Computed values

[HSE06 hybrid DFT] CaMgZn2Al2 [P-3m1] (remark: doubtful: it includes the strain energy of another functional's geometry): ΔHf = -0.17 eV per atom